Calculated properties

According to r2SCAN+rVV10, Sr2Pd4AgBi3 in P-4m2 has a 4d-projected local density of states at the Fermi level per eV per strontium atom of 0.39, a 4d-projected local density of states at the Fermi level per eV per palladium atom of 0.31, a 4d-projected local density of states at the Fermi level per eV per silver atom of 0.046, a 6s-projected local density of states at the Fermi level per eV per bismuth atom of 0.035 and a 6p-projected local density of states at the Fermi level per eV per bismuth atom of 0.58. At the r²SCAN level, CaRu2Ga2C in P4/mmm shows a plasma energy of 3.56 eV, an rms band velocity at the Fermi level of 5.83 ×10⁵ m/s, a product of resistivity and mean free path of 23.4 ×10⁻¹⁶ Ω m², a lowest free-carrier plasma energy of 3.54 eV, a maximum plasma frequency of 3.58 eV and a ρ × λ (best axis) of 22.0 ×10⁻¹⁶ Ω m². At the r2SCAN shifted to the HSE06 gap level, CoInZrSe3 in Cmcm shows a refractive index in the long-wavelength limit of 3.73, an ε_inf of 13.9, a n at 589 nm of 4.04, a zero-frequency electronic birefringence Δn(0) of 0.603, a Δn(589 nm) of 0.301 and a photon energy at which the direct absorption coefficient reaches 1 μm⁻¹ of 0.94 eV. According to r2SCAN+rVV10 shifted to the HSE06 gap, KBaAsS4 in P21/m has a refractive index in the long-wavelength limit of 2.09, an ε_inf of 4.39, a n at 589 nm of 2.18, a zero-frequency electronic birefringence Δn(0) of 0.043, a Δn(589 nm) of 0.062 and an Abbe coefficient of 16.